Simulation summary

Crystal & System & Theory & Remark & Result \\
\hline
single Al atom on suspended single-layer InSe with one V_Se in the top face & - & r2SCAN+rVV10 & not checked against measurements; a lower state that displaces an atom of the sheet isn't counted & barrier to pass through the sheet from its deepest site 1.61 eV \\
an isolated pair of neutral Rh and W atoms & lowest electronic state found, spin-unrestricted & scalar-relativistic r2SCAN & - & net number of unpaired spins (1.6 Å apart) 3; net number of unpaired spins (1.8 Å apart) 3; net number of unpaired spins (2 Å apart) 3 \\